## gas-phase dissociation InEtCl⁺ → InEt + Cl⁺
ωB97M-V//ωB97X-D3(BJ) results
remark: not checked against measurements
energy of dissociation at 0 K: 9.06 eV

## vapor-phase Bi(SH)3 splitting into neutral Bi(SH)2 and SH fragments
ωB97M-V//ωB97X-D3(BJ) results
remark: not checked against measurements
BDE at 0 K: 2.28 eV

## NiAl [Pm-3m, No. 221], freestanding 0.79-nm-diameter nanowire oriented along the [100] direction, 12 atoms/cell, cell formula Al6Ni6
PBEsol on rescaled r²SCAN geometries results
remark: functionals differ widely on its moments; its moments gain little, and may vanish with more k-points
largest local magnetic moment on any atom: 0.00 Bohr magnetons

## bare, unpassivated (0001) surface of the α polymorph of Al2O3, I atom (bonded to Al of the surface) of reacted HfI4 (split into HfI3 (on Al and O) and I (on Al)), 0.73 nm⁻² coverage
PBEsol ΔSCF on r²SCAN+rVV10 geometries results
remark: not checked against measurements; other products may be lower
I 3d5/2 XPS chemical shift referenced to the I atom bonded to Hf in the free HfI4 molecule: -2.61 eV

## otherwise H-covered Ge(110), reaction H2O(g) → OH* + H* (dissociative adsorption) at two bonded surface atoms (bare Ge and bare Ge), 1.36 nm² cell
rev-vdW-DF2//r²SCAN+rVV10 results
remark: r2SCAN+rVV10 missed its lab check on barriers
activation energy from the adsorbed state: 1.18 eV
saddle-point energy relative to the separated reactants: 0.59 eV
reverse barrier: 1.63 eV

## low-density amorphous structure of InGaZnO4 at 4.75 grams per cubic centimetre, O atom (bonded to 2 In and 1 Zn; 3.70 Å from the defect) at interstitial H (charge -1; as a hydroxyl; nearest metals Ga at 2.4 Å, Zn at 2.6 Å, In at 2.8 Å, Zn at 3.3 Å and Zn at 3.4 Å)
HSE06 on r²SCAN geometries results
remark: such values missed their lab check; a learned potential made the glass; metals trap two of the electrons, and in HSE06 such forms are almost never as stable as charge +1; includes a lasting rearrangement of the glass
¹⁷O C_Q: 3.06 MHz

## hydroxylated monoclinic HfO2(-111), with 2.3 terminal OH and 2.3 bridging OH per nm², C atom (bonded to O and 2 C, and to O of the surface) of intact adsorbed acetone, coverage 0.76 per nm²
r²SCAN ΔSCF on r²SCAN+rVV10 geometries results
remark: not checked against measurements; a bond of the surface opens
core-level C 1s binding-energy shift (relative to C bonded to O and 2 C in gaseous acetone): -0.52 eV
initial-state part of the C 1s shift (relative to C bonded to O and 2 C in gaseous acetone): 1.26 eV
final-state (screening) part of the C 1s shift (relative to C bonded to O and 2 C in gaseous acetone): -1.78 eV

## a-In–Ga–Zn–O with cation ratio In:Ga:Zn = 2:1:1, O atom (bonded to 3 In and 1 Zn at 1.99 to 2.28 Å), defect-free, melt-quenched sample 6
DFT (r2SCAN) results
remark: such values missed their lab check; a learned potential made the glass
¹⁷O C_Q: -2.24 MHz
electric field gradient asymmetry parameter: 0.40

## CCO* dissociation into CO* and C* on Ru(0001)
rev-vdW-DF2 results
remark: this method missed its lab check
activation barrier relative to the adsorbed reactant: 0.38 eV

## MoSi2 [I4/mmm, No. 139], vacancy-mediated migration of Cu, replacing molybdenum, with a molybdenum-site vacancy as its partner
PBEsol on r²SCAN geometries results
remark: not checked against measurements; may not be converged with the cell's size
binding energy of the solute–vacancy pair (positive values mean binding): 0.25 eV

## Ru2Si [Pnma, No. 62], lattice parameters b < a < c
DFT (r2SCAN) results
a: 5.265 Å
b lattice parameter: 4.005 Å
c-axis lattice parameter: 7.392 Å

## gas-phase reaction SiH3OCH(CH2N(CH3)2)(CH3) → SiHOCH(CH2N(CH3)2)(CH3) + H2
PBE0-D3(BJ) results
remark: not checked against measurements
heat of reaction, ΔH, at 298 K: 123.7 kJ/mol
ΔrS at 298 K, 1 bar: 104 J/(mol K)

## reaction Rh(acac)3(g) + AlH3(N(CH3)3)(g) → RhAl(s) + N(CH3)3(g) + 3 CH2CCHCCH(g) + 6 H2O(g), acac: acetylacetonate
ωB97M(2) with measured sublimation enthalpies and rev-vdW-DF2's formation energy of the solid results
remark: the same calculation in ωB97M-V missed its lab check
ΔH(298 K) of reaction: 8.43 eV

## Ga2O3 [C2/m], cleavage on the (100) plane, β-gallia-type structure, axes b < c < a, β = 104°, cut between atomic planes 1.83 Å apart, with O outermost on both sides
DFT (r2SCAN) results
cleavage stress σ at an opening of 0.15 Å (unrelaxed): 12.4 GPa
cleavage stress σ at an opening of 0.3 Å (unrelaxed): 15.9 GPa
cleavage stress σ at an opening of 0.38 Å (unrelaxed): 16.2 GPa
cleavage stress σ at an opening of 0.45 Å (unrelaxed): 16.0 GPa
cleavage stress σ at an opening of 0.6 Å (unrelaxed): 14.0 GPa
cleavage stress σ at an opening of 0.8 Å (unrelaxed): 10.6 GPa

## gaseous CH2Br2⁺, doublet, rearranged, cation of: dibromomethane
ωB97X-D3(BJ) results
Hirshfeld charge on C: 0.01 e
partial charge per H atom (Hirshfeld): 0.11 e
partial charge per Br atom (Hirshfeld): 0.38 e
C Hirshfeld spin population: 0.02
integrated spin density on each H atom (Hirshfeld partitioning): 0.00
integrated spin density on each Br atom (Hirshfeld partitioning): 0.49

## amorphous SiO2 with 4.1 OH per nm², reaction O-H* + Ru(dmpd)2 → O-Ru(dmpd)* + Hdmpd (Ru(dmpd)2 = bis(2,4-dimethylpentadienyl)ruthenium) at a full inhibitor layer of (dimethylamino)trimethylsilane (bound by SiMe3(NMe2) + H* → SiC3H9* + C2H7N; 2.8 per nm²), less one molecule per cell,, 1.45 nm² cell, gas at 10 Pa
transition-state theory on r²SCAN+rVV10 results
remark: not checked against measurements; one patch of a glass that a learned potential made; the slab has a lower form; with estimated vibrations
base-10 logarithm of the per-site net rate in s⁻¹ at 150 °C, assuming no competing reactions: -9.3
base-10 logarithm of the per-site net rate in s⁻¹ at 250 °C, assuming no competing reactions: -7.8
base-10 logarithm of the per-site net rate in s⁻¹ at 350 °C, assuming no competing reactions: -6.7

## gallium zinc oxide (amorphous, 1 Ga per 5 Zn), O atom (bonded to 2 Ga and 1 Zn; 3.62 Å from the defect) at an O vacancy (charge +2; the missing O was bonded to 1 Ga and 3 Zn; nearest metals Zn at 2.1 Å, Zn at 2.2 Å, Zn at 2.3 Å, Ga at 2.4 Å and Zn at 3.5 Å)
LAK on r²SCAN geometries results
remark: such values missed their lab check; a learned potential made the glass; includes a lasting rearrangement of the glass
¹⁷O C_Q: 3.76 MHz

## otherwise chlorine-terminated Si(001) 2x1 surface, reaction Si2H6(g) → Si2H5* + H* (dissociative adsorption) at the two atoms of one dimer (bare Si and bare Si), 2.36 nm² simulation cell
transition-state theory on r²SCAN+rVV10 results
remark: this method missed its lab check on barriers
log₁₀ of the rate of crossing the barrier from the gas, per free site, in s⁻¹, at p = 1 Torr and T = 400 °C: 4.2
log₁₀ of the rate of crossing the barrier from the gas, per free site, in s⁻¹, at p = 1 Torr and T = 600 °C: 3.6
log₁₀ of the rate of crossing the barrier from the gas, per free site, in s⁻¹, at p = 1 Torr and T = 800 °C: 3.3
log₁₀ of the rate of crossing the barrier from the gas, per free site, in s⁻¹, at p = 1 Torr and T = 1000 °C: 3.1
common logarithm of the rate constant in s⁻¹ for the adsorbed reactant to cross the barrier at 400 °C: 10.6
common logarithm of the rate constant in s⁻¹ for the adsorbed reactant to cross the barrier at 600 °C: 11.0

## organosilica glass (SiCOH) with Si:CH3 = 3:2 (model composition Si27C18O45H54), reaction Si-CH3 + H2O → Si-OH + CH4 of one molecule with one Si-CH3 bond, single site chosen for a low-energy transition state: bond length 1.83 Å, Si under attack with 3 O and 1 C neighbors, departing C with 3 H and 1 Si neighbors and angles to the bond of 111°, 111° and 111°
PBE0-D3(BJ) on r²SCAN+rVV10 geometries results
remark: not checked against measurements; the glass is a bond-switching model
energy of the pre-reaction complex relative to the gas-phase molecule and the bare glass: -0.31 eV

## single Na atom on free-standing ML 1H-MoS2 with an in-plane S divacancy, both vacancies in the top face at adjacent sites, as-landed position, atom supplied from below
r²SCAN+rVV10 results
remark: this method missed its lab check
height above the mid-plane of the sheet: -3.61 Å

## reaction Si(CH3)3(N(C(CH3)(NCH(CH3)2))(CH(CH3)2))* → iPr-amd* + Si(CH3)3* on Co(0001), iPr-amd: N,N'-diisopropylacetamidinate
r²SCAN+rVV10//rev-vdW-DF2 results
remark: not checked against measurements
reaction energy relative to isolated adsorbed species, without coadsorbate interactions: -1.33 eV

## gaseous V(OMe)4, name: tetramethoxovanadium
ωB97X-D3(BJ) results
distance from central V to ligand O: 1.772 Å
minimum O-V-O angle: 107 degrees
largest oxygen–vanadium–oxygen bond angle: 111 degrees

## Mo–I bond scission on electron attachment to gas-phase MoI giving Mo⁻ and neutral I
CCSD(T)//ωB97X-D3(BJ) results
remark: not checked against measurements; includes a large, rough spin-orbit shift
minimum energy thermochemically required for the reaction at 0 K: 1.83 eV

## an extra Sc atom in amorphous Si3N4, mean over cells' lowest sites
PBEsol on r²SCAN geometries results
remark: not checked against measurements; a learned potential made the glass; the guest binds to a flaw of the glass in some cells; charge or spin leaves the guest in some cells
(+/0) level relative to the valence band maximum: 2.23 eV